AlGaAsSb in P3m1, no. 156; HSE06; calculated band gap 0.37 eV
Zn4SSe2Te in I-42m; Stillinger-Weber (force field); C44 41.05 GPa; polycrystalline Poisson's ratio ν (Hill average) 0.308; polycrystalline longitudinal sound velocity 4.860 km/s; aggregate shear-wave velocity V_S 2.561 km/s; Debye temperature Θ_D from the average sound velocity 297.5 K
strontium carbide-II; HISS; calculated E_g (direct) 4.430 eV
Ti₂VS₃Se₃ in P3m1, no. 156; PBEsol; average DOS within approximately ±0.2 eV of the Fermi level 0.357 states/eV per atom; spin polarisation near the Fermi level 13.34 %; largest atomic spin magnetic moment 1.119 μ_B
CuSnS₂ in Pmna, no. 53; r²SCAN+SOC; average DOS within approximately ±0.2 eV of the Fermi level 0.455 states/eV per atom
Zn₂KBSe₃Cl₂ in R32, no. 155; LDA; calculated E_g (direct) 2.214 eV
PdCu₂Ti in P4/mmm, no. 123; PBEsol; net magnetization 0.27 Bohr magnetons per atom
Mo₄Se₃ in R3̄m, no. 166; r²SCAN+rVV10 (remark: without LO-TO splitting); maximum zone-center phonon frequency (no LO-TO splitting) 350 cm⁻¹